DFT results

rhombohedral Li₉P₂N (R3̄m) by DFT (PBEsol) -> lattice parameter along the a axis 7.134 angstrom, lattice parameter c 13.29 angstrom, ρ_calc 1.177 g/cm3, ⟨dNN⟩ 2.183 angstrom, smallest first-neighbour distance of lithium 1.901 angstrom, longest Li–X distance (X = first-shell neighbor) 2.660 angstrom